Simulation summary

We ran HSE06 on r2SCAN geometries on an In atom (bonded to 6 O; 3.86 Å from the defect) at an O vacancy (charge 0; the missing O was bonded to 1 In, 1 Ga and 2 Zn; nearest metals Ga at 1.5 Å, Zn at 1.8 Å, In at 2.3 Å, Zn at 2.6 Å and Ga at 3.4 Å) in amorphous InGaZnO4 quenched at 270 K/ps (remark: such values missed their lab check, which had only other elements; a learned potential made the glass; the structure isn't a minimum in HSE06; includes a lasting rearrangement of the glass) and found that its ¹¹⁵In nuclear quadrupole coupling constant (C_Q) is 149 MHz.
We ran r2SCAN on an In atom (bonded to 4 O and 1 H; to 5 O without the defect; 2.21 Å from the defect) at an O vacancy holding one H (charge +1; as H on metal; the missing O was bonded to 1 In, 1 Ga and 1 Zn; nearest metals Ga at 1.8 Å, In at 2.3 Å, Zn at 2.6 Å, Ga at 3.3 Å and Zn at 3.5 Å) in amorphous In-Ga-Zn oxide (In:Ga:Zn = 2:1:1) (remark: such values missed their lab check, which had only other elements; a learned potential made the glass) and found that its ¹¹⁵In nuclear quadrupole coupling constant (C_Q) is 321 MHz and its ηQ is 0.20.
When an In atom (bonded to 6 O; to 5 O without the defect; 2.53 Å from the defect) at interstitial H (charge -1; as a hydroxyl; nearest metals In at 2.4 Å, Ga at 2.5 Å, In at 2.5 Å, In at 2.7 Å and Ga at 3.0 Å) in amorphous In-Ga oxide (In:Ga = 1:1) is calculated with HSE06 on r2SCAN geometries (remark: such values missed their lab check, which had only other elements; a learned potential made the glass; metals trap two of the electrons, and in HSE06 such forms are almost never as stable as charge +1; includes a lasting rearrangement of the glass), the ¹¹⁵In nuclear quadrupole coupling constant (C_Q) is 158 MHz.
We ran HSE06 on r2SCAN geometries on an In atom (bonded to 6 O; 3.27 Å from the defect) at interstitial H (charge -1; as H on metal; nearest metals In at 1.8 Å, In at 1.9 Å, Zn at 3.1 Å, In at 3.3 Å and Ga at 3.3 Å) in In-Ga-Zn oxide (amorphous, 4:1:1 metal atomic ratio) (remark: such values missed their lab check, which had only other elements; a learned potential made the glass; usually not the lowest form at this charge) and found that its ¹¹⁵In nuclear quadrupole coupling constant (C_Q) is -122 MHz.
When an In atom (bonded to 6 O; 3.15 Å from the defect) at interstitial H (charge -1; as H on metal; nearest metals In at 1.9 Å, In at 2.2 Å, In at 2.6 Å, In at 3.2 Å and In at 3.3 Å) in In-Ga-Zn oxide (amorphous, 10:1:1 metal atomic ratio) is calculated with HSE06 on r2SCAN geometries (remark: such values missed their lab check, which had only other elements; a learned potential made the glass; usually not the lowest form at this charge), the ¹¹⁵In nuclear quadrupole coupling constant (C_Q) is 107 MHz.
We ran r2SCAN on an In atom (bonded to 6 O; 2.38 Å from the defect) at interstitial H (charge -1; as a hydroxyl; nearest metals In at 2.4 Å, In at 2.6 Å, In at 2.7 Å, In at 2.8 Å and Ga at 3.1 Å) in amorphous InGaO_x (In/Ga = 2/1) (remark: such values missed their lab check, which had only other elements; a learned potential made the glass; metals trap two of the electrons, and in HSE06 such forms are almost never as stable as charge +1) and found that its ¹¹⁵In nuclear quadrupole coupling constant (C_Q) is 91 MHz and its ηQ is 0.70.
We ran LAK on r2SCAN geometries on an In atom (bonded to 6 O; 3.20 Å from the defect) at interstitial H (charge +1; as a hydroxyl; nearest metals In at 2.6 Å, Ga at 2.6 Å, In at 2.7 Å, Ga at 2.7 Å and Ga at 3.0 Å) in amorphous In-Ga-Zn oxide (In:Ga:Zn = 2:2:1) (remark: such values missed their lab check, which had only other elements; a learned potential made the glass) and found that its ¹¹⁵In nuclear quadrupole coupling constant (C_Q) is 113 MHz.
When an In atom (bonded to 5 O; 3.57 Å from the defect) at an O vacancy holding one H (charge -1; as H on metal; the missing O was bonded to 2 In and 1 Ga; nearest metals Ga at 1.9 Å, In at 2.2 Å, In at 2.5 Å, In at 3.5 Å and In at 3.7 Å) in In-Ga-Zn oxide (amorphous, 3:1:1 metal atomic ratio) is calculated with HSE06 on r2SCAN geometries (remark: such values missed their lab check, which had only other elements; a learned potential made the glass; it may ionize in a larger cell; metals trap two of the electrons, and in HSE06 such forms are almost never as stable as charge +1), the ¹¹⁵In nuclear quadrupole coupling constant (C_Q) is 207 MHz.
We ran LAK on r2SCAN geometries on an In atom (bonded to 5 O; 3.85 Å from the defect) at interstitial H (charge -1; as a hydroxyl; nearest metals Zn at 2.1 Å, In at 2.4 Å, Zn at 2.5 Å, Zn at 2.6 Å and Zn at 2.9 Å) in In-Ga-Zn oxide (amorphous, 5:1:6 metal atomic ratio) (remark: such values missed their lab check, which had only other elements; a learned potential made the glass; the structure isn't a minimum in HSE06; it may ionize in a larger cell; metals trap two of the electrons, and in HSE06 such forms are almost never as stable as charge +1; includes a lasting rearrangement of the glass) and found that its ¹¹⁵In nuclear quadrupole coupling constant (C_Q) is 106 MHz.
When an In atom (bonded to 6 O; 3.94 Å from the defect) at interstitial H (charge +1; as a hydroxyl; nearest metals Ga at 2.3 Å, In at 2.6 Å, In at 2.8 Å, In at 3.0 Å and In at 3.0 Å) in amorphous InGaO_x (In/Ga = 3/1) is calculated with r2SCAN (remark: such values missed their lab check, which had only other elements; a learned potential made the glass), the ¹¹⁵In nuclear quadrupole coupling constant (C_Q) is 158 MHz and the ηQ is 0.70.
We ran LAK on r2SCAN geometries on an In atom (bonded to 6 O at 2.12 to 2.40 Å) in amorphous In2O3 (defect-free, quenched sample 4) (remark: such values missed their lab check, which had only other elements; a learned potential made the glass) and found that its ¹¹⁵In nuclear quadrupole coupling constant (C_Q) is 272 MHz.
When an In atom (bonded to 5 O; 3.95 Å from the defect) at interstitial H (charge -1; as a hydroxyl; nearest metals In at 2.5 Å, In at 2.6 Å, In at 2.6 Å, In at 2.7 Å and Zn at 3.4 Å) in In-Ga-Zn oxide (amorphous, 5:1:3 metal atomic ratio) is calculated with LAK on r2SCAN geometries (remark: such values missed their lab check, which had only other elements; a learned potential made the glass; it may ionize in a larger cell; metals trap two of the electrons, and in HSE06 such forms are almost never as stable as charge +1; includes a lasting rearrangement of the glass; the sign means little, as η is near 1), the ¹¹⁵In nuclear quadrupole coupling constant (C_Q) is 238 MHz.